Ru (P63/mmc), ordered alloy with Zr substituting for 1 of 16 Ru atoms, neutral Ru15Zr cell of symmetry P-6m2; r²SCAN (remark: good to about 1 Å³); misfit volume per Zr solute atom with respect to the pure host 6.8 Å^3